Computed values

formula & space group & case & functional & remark & result \\
\hline
Pnma CaH$_{2}$(011) contacted by Fm$\bar{3}$m Al(100), fit 3 & - & - & r²SCAN+rVV10 with HSE06 band edges & this method failed a lab check: a barrier's change between two metals on one substrate & n-SBH 1.33 eV; p-SBH 2.80 eV \\
MgSe/ZnSe, (001) orientation, at the in-plane lattice constant of ZnSe$_{0.75}$Te$_{0.25}$ & - & - & HSE06 + SOC & - & conduction band offset of the second layer with respect to the first layer -0.443 eV; valence band offset of the first layer with respect to the second layer -0.907 eV; calculated band gap E$_{g}$ of the first layer 3.54 eV; calculated band gap E$_{g}$ of the second layer 2.19 eV \\
In$_{x}$Ga$_{1-x}$N (x = 0.25)/Al$_{x}$Ga$_{1-x}$N (x = 0.375), (0001) orientation, at the in-plane lattice constant of ZnO & - & - & HSE06 + SOC & this method failed a lab check: barrier for holes & valence band offset of the first layer with respect to the second layer 0.351 eV \\
P42/mnm MnF2(101) on I41/amd HfSiO4(110) & - & - & r²SCAN+rVV10 & - & work of separation 1.21 J m-2; d$_{min}$ (film–substrate) 2.00 Å; dipole potential step across the interface -0.626 eV \\
Cmcm ScGe(010)/Fm$\bar{3}$m TiN(100) interface & - & - & r²SCAN+rVV10 & - & work of separation 1.40 J m-2; d$_{min}$ (film–substrate) 2.19 Å; contact potential difference 0.000712 eV \\
FeCo3Al2 & P-3m1 & - & r2SCAN & - & energy released on reaction with solid magnesium 0.00 eV per Mg atom; relative mass increase Δm/m$_{0}$ for the first Mg uptake step 0.0 % \\
Pmc2$_{1}$ AlInN$_{2}$(110) [wurtzite (10-10)]/R$\bar{3}$m MgAl$_{2}$Se$_{4}$(0001) & - & - & r²SCAN+rVV10 with HSE06 band edges & - & valence band offset of the film with respect to the substrate -0.249 eV; conduction band offset of the film with respect to the substrate 0.307 eV \\
F$\bar{4}$3m LuNiSb(110)/Fm$\bar{3}$m K$_{2}$O(110), fit 2 & - & - & r²SCAN+rVV10 with HSE06 band edges & - & valence band offset of the film with respect to the substrate 2.28 eV; conduction band offset of the film with respect to the substrate -0.592 eV \\
I4$_{1}$/amd Sn(100)/P6/mmm Li$_{3}$N(11$\bar{2}$0) interface & - & - & r²SCAN+rVV10 & this method failed a lab check: work of separation & work of separation 1.38 J m-2 \\
I4/mcm CsN$_{3}$(101) contacted by Cmcm SrSn(010) & - & - & r²SCAN+rVV10 with HSE06 band edges & this method failed a lab check: a barrier's change between two metals on one substrate & n-SBH 0.482 eV; p-SBH 4.92 eV \\
C2/m Sb2AsS2(20-1) on F-43m GaAs(100), fit 2 & - & - & r²SCAN+rVV10 with HSE06 band edges & - & valence band offset of the film with respect to the substrate 0.0629 eV; conduction band offset of the film with respect to the substrate -0.637 eV \\
Bi$_{2}$Te$_{2}$S/MoTeS vdW heterojunction & - & - & r²SCAN+rVV10 with HSE06 band edges & this method failed a lab check: barrier for holes & valence band offset of the bottom layer with respect to the top layer -0.537 eV \\
tetragonal VTa$_{2}$O$_{6}$ & P4$_{2}$/mnm, #136 & (110) facet & r2SCAN & - & specific surface energy 1.1 J m-2 \\
Fd$\bar{3}$m Si(111)/P3$_{1}$21 BiPO$_{4}$(0001) interface & - & - & r²SCAN+rVV10 & - & d$_{min}$ (film–substrate) 1.70 Å \\
tetragonal Al$_{3}$Co$_{4}$Ta & I4/mmm, #139 & - & r2SCAN & - & heat of formation -0.5 eV per atom \\
Fm$\bar{3}$m Au(100)/P4/nmm CaHBr(001) interface & - & - & r²SCAN+rVV10 & this method failed a lab check: work of separation & work of separation 0.386 J m-2 \\
bilayer VAgP2Se6 & - & - & r²SCAN+rVV10 & - & interfacial normal stiffness 48.1 GPa/nm; interfacial shear stiffness 11.9 GPa/nm; vertical gap between the layers' outermost atomic centres 3.21 Å \\
InOCl/BiClTe vdW heterojunction & - & - & r²SCAN+rVV10 with HSE06 band edges & - & conduction band offset of the top layer with respect to the bottom layer -0.0132 eV \\
P6$_{3}$/mmc MoS$_{2}$(0001)/I$\bar{4}$2d ZnCN$_{2}$(110) & - & - & r²SCAN+rVV10 with HSE06 band edges & - & valence band offset of the film with respect to the substrate 1.69 eV; conduction band offset of the film with respect to the substrate -1.78 eV \\
Pm$\bar{3}$m RuAl(110)/Pnma GdGaO$_{3}$(100) interface & - & - & r²SCAN+rVV10 & - & d$_{min}$ (film–substrate) 1.84 Å; dipole potential step across the interface 0.941 eV \\
P6$_{3}$/mmc Mg(0001)/Pm$\bar{3}$m ScPt$_{3}$(111) interface & - & - & r²SCAN+rVV10 & - & work of separation 3.05 J m-2; d$_{min}$ (film–substrate) 2.52 Å; contact potential difference -1.08 eV \\
monolayer Bi$_{2}$Te$_{3}$/Sc(0001) interface & - & - & r²SCAN+rVV10 & the sheet didn't stay whole & unrelaxed separation energy per unit area 4.06 J m-2; vertical distance between the monolayer and the surface 2.15 Å; work function Φ of the contact 3.70 eV; shift of the vacuum level caused by the 2D overlayer 0.823 eV \\
tetragonal Al$_{5}$Cu$_{2}$Zr & I4/mmm, #139 & - & r2SCAN & - & relative mass increase Δm/m$_{0}$ for the first Al uptake step 15.3 % \\
Fm$\bar{3}$m NaCl(100)/F$\bar{4}$3m InP(100) interface & - & - & r²SCAN+rVV10 & - & work of separation 0.282 J m-2; d$_{min}$ (film–substrate) 2.82 Å; dipole potential step across the interface -0.504 eV \\
Au(111) on PbO(001) & - & - & r²SCAN+rVV10 with HSE06 band edges & - & n-SBH 1.06 eV \\
trigonal CdBaO$_{2}$ & P3$_{1}$21, #152 & - & TASK & - & calculated electronic band gap 3.1 eV \\
Pnma Ru$_{2}$Si(010)/Pm$\bar{3}$m YAg(110) interface & - & - & r²SCAN+rVV10 & - & work of separation 3.30 J m-2; d$_{min}$ (film–substrate) 2.66 Å; contact potential difference 1.51 eV \\
MgS/Al$_{x}$Ga$_{1-x}$As (x = 0.6875), (110) orientation, at the in-plane lattice constant of Ge & - & - & HSE06 + SOC & this method failed a lab check: barrier for electrons & conduction band offset of the second layer with respect to the first layer -0.0965 eV \\
Pmn2$_{1}$ Ag$_{3}$PS$_{4}$(100)/P4$_{2}$/nmc ZrO$_{2}$(101) interface, fit 2 & - & - & r²SCAN+rVV10 & - & work of separation 0.600 J m-2; d$_{min}$ (film–substrate) 2.15 Å; dipole potential step across the interface -0.140 eV \\
interface between W and InAlAs$_{2}$(110) & - & - & r2SCAN & - & interfacial energy σ 2.01 J m-2 \\
I4/mmm ZrAl$_{3}$(001)/Fm$\bar{3}$m Na$_{2}$Se(111) interface & - & - & r²SCAN+rVV10 & - & d$_{min}$ (film–substrate) 2.85 Å; dipole potential step across the interface 2.10 eV \\
Pna21 ZnGeN2(010) on Pnma CaTiO3(010) & - & - & r²SCAN+rVV10 & - & work of separation 2.34 J m-2; d$_{min}$ (film–substrate) 1.88 Å; dipole potential step across the interface 0.363 eV \\